formula  case  theory  remark  quadrupole coupling C_Q of ¹⁷O [MHz]
a-InGaZnO4 at a low density of 5.53 g/cm³  O atom (bonded to 1 In and 2 Ga; 3.01 Å from the defect) at an O vacancy (charge +2; the missing O was bonded to 1 In, 1 Ga and 1 Zn; nearest metals Ga at 2.0 Å, Zn at 2.1 Å, In at 2.3 Å, Ga at 2.6 Å and Ga at 3.3 Å)  LAK on r²SCAN geometries  such values missed their lab check; a learned potential made the glass; includes a lasting rearrangement of the glass  5.60
amorphous In-Ga-Zn oxide (In:Ga:Zn = 4:2:3)  O atom (bonded to 1 In, 1 Ga and 2 Zn; 2.91 Å from the defect) at an O vacancy (charge 0; the missing O was bonded to 1 In, 1 Ga and 1 Zn; nearest metals Ga at 1.6 Å, Zn at 1.7 Å, In at 2.3 Å, In at 3.0 Å and Zn at 3.1 Å)  LAK on r²SCAN geometries  such values missed their lab check; a learned potential made the glass  1.22